First-principles data

PBE predicts that Na₃Ag₂F₅ (Immm, no. 71) has a lattice parameter along the a axis of 3.377 angstrom, a unit-cell parameter b of 4.851 angstrom, a unit-cell parameter c of 17.43 angstrom, a ρ_calc of 4.415 g/cm³, a ⟨dNN⟩ of 2.375 angstrom and an average distance between Na and its 6 nearest neighbours of 2.398 angstrom.
LDA gives a neutral Se vacancy in a sheet of Al2SeS (36-atom cell) (remark: doubtful) a CBM depth below vacuum of 4.55 eV.